Computed values

CsCl-type PdAl, +2.4% (001) biaxial strain, out-of-plane dimension fixed; PET-MAD-S 1.6 (machine-learned potential); elastic strain energy 14.79 meV atom⁻¹; average in-plane stress (tensile positive) 6.644 GPa
rubidium thallium iodide (Rb2TlI3) (space group Immm), (001) biaxial strain, ε = -1.5%; PBEsol; elastic strain energy 1.511 meV atom⁻¹; average in-plane stress (tensile positive) -0.352 GPa
4H-ZnS (space group P63mc), -2.4% axial strain in the [11-20] direction; Stillinger-Weber (force field); elastic strain energy 2.888 meV atom⁻¹; tension-positive uniaxial stress -2.270 GPa
rubidium thallium indium oxide (Rb2TlInO4) (space group P2/m), (010) biaxial strain, ε = +2%; r2SCAN; elastic strain energy 6.134 meV atom⁻¹; average in-plane stress (tensile positive) 2.963 GPa
B4N3As (space group P3m1), (0001) biaxial strain, ε = +2.4%; PET-MAD-S 1.6 (machine-learned potential); elastic strain energy 11.74 meV atom⁻¹; average in-plane stress (tensile positive) 10.68 GPa
magnesium silver chloride (MgAgCl3) (space group R-3), (0001) biaxial strain, ε = +1.5%; r2SCAN; elastic strain energy 1.974 meV atom⁻¹; average in-plane stress (tensile positive) 0.952 GPa
Si4GeC3 (space group P-43m), +1.6% (001) biaxial strain, out-of-plane dimension fixed; PET-MAD-S 1.6 (machine-learned potential); elastic strain energy 7.392 meV atom⁻¹; average in-plane stress (tensile positive) 5.779 GPa
RaAuSeF (space group P4/nmm), (110) biaxial strain, ε = -0.5%; PBEsol; elastic strain energy 0.188 meV atom⁻¹; average in-plane stress (tensile positive) -0.273 GPa
CaCu2SiS4 (space group I-42m), +1.6% axial strain in the [100] direction; BLYP; elastic strain energy 0.734 meV atom⁻¹; tension-positive uniaxial stress 0.727 GPa
fcc Ag, +3% (111) biaxial strain, out-of-plane dimension fixed; EAM (force field); elastic strain energy 20.97 meV atom⁻¹; average in-plane stress (tensile positive) 5.989 GPa
silver arsenide (Ag3As11) (space group Cm), (001) biaxial strain, ε = +2%; r2SCAN; elastic strain energy 4.282 meV atom⁻¹
hexagonal LiO, +1.6% (10-10) biaxial strain, out-of-plane dimension fixed; PET-MAD-S 1.6 (machine-learned potential); elastic strain energy 2.425 meV atom⁻¹; average in-plane stress (tensile positive) 2.960 GPa